Calculations on Ba2SrUO6 (R-3) with r2SCAN yield a nearest neighbours (U–O) of 2.09 Å, a nearest neighbours (Sr–O) of 2.47 Å and a nearest neighbours (Ba–O) of 2.66 Å.